Computed values

crystal  symmetry  system  theory  remark  result
In<sub>5</sub>AlAs<sub>3</sub>Sb<sub>3</sub>  No. 38  S replacing As (next to 6 In), on 1 of 12 sublattice sites  DFT-PBEsol  -  cell length a 17.45 Å; cell parameter along the b axis 5.704 Å; c-axis length 5.895 Å; average of the 6 shortest interatomic distances from the doping site 2.869 Å; change in cell volume per atom 0.000 %
Ag<sub>2</sub>CuAl<sub>2</sub>  No. 160  (11-20) face, 5.7 Å thin film  r²SCAN+rVV10  -  work function 4.3 eV
HfCrP  No. 189  -  PET-OMat-S (machine-learned potential)  -  atomic volume 14 Å3/atom
SnB<sub>2</sub>TiO<sub>6</sub>  No. 148  neutral B vacancy defect, 40-atom simulation cell, with respect to the elemental phases  BLYP  doubtful: it includes the strain energy of another functional's geometry  defect formation enthalpy ΔH<sub>f</sub> 6.6 eV
RuSn<sub>4</sub>  No. 68  (1 1 0) face, 10.9 Å thin film  MVS  -  work function 4.5 eV
TaNbSnTe<sub>6</sub>  No. 8  -  r²SCAN+rVV10  -  ΔE<sub>f</sub> -0.4 eV/atom
W<sub>3</sub>Mo<sub>2</sub>Ni  No. 38  (0 1 0) face, 9.7 Å thin film  DFT-r2SCAN  -  N(E) within ~0.2 eV of E<sub>F</sub> 0.843 states/eV per atom
AgCu<sub>5</sub>  No. 38  -  DFT-PBEsol  -  bulk modulus 155 GPa
Lu<sub>2</sub>O<sub>2</sub>Se (lutetium oxyselenide)  No. 194  (11-20) face, 7.4 Å thin film  DFT-PBEsol  -  ionization energy 5.0 eV
A15 V3Sn  Pm-3n  Mo substituting for V, 16.7% Mo  DFT-r2SCAN  -  cell length a 4.960 Å; average of the 14 shortest interatomic distances from the doping site 2.878 Å; change in cell volume per atom 1.524 %
Ba2Ca3Ag2  C2/m  (110) surface, 4.2 Å film  DFT-r2SCAN  -  average nearest-neighbor distance 3.126 Å; film thickness (nucleus to nucleus) 3.754 Å; shortest nearest-neighbor distance 3.107 Å
TaSn3S6Se2  Pm  -  optB86b-vdW  -  N(E) within ~0.4 eV of E<sub>F</sub> 0.185 states/eV per atom
Ca<sub>4</sub>Mg<sub>3</sub>H<sub>14</sub>  No. 189  neutral Ca antisite on the Mg site, 63 atoms/cell  DD-RSH-CAM  -  theoretical maximum gap around the Fermi energy 4.956 eV; theoretical energy of the lowest unoccupied state relative to the highest occupied state 4.956 eV
Li<sub>2</sub>NbO<sub>3</sub>  No. 12  -  DFT (LDA)  -  theoretical maximum gap around the Fermi energy 2.057 eV; theoretical energy of the lowest unoccupied state relative to the highest occupied state 0.373 eV
InGa<sub>5</sub>TeSe<sub>5</sub>  No. 8  -  r²SCAN+rVV10  doubtful: it includes the strain energy of another functional's geometry  ΔE<sub>f</sub> -0.6 eV/atom
Ti<sub>2</sub>NAs  No. 194  neutral As vacancy defect, 32-atom simulation cell, with respect to the elemental phases  DFT-r2SCAN  -  defect formation enthalpy ΔH<sub>f</sub> 2.5 eV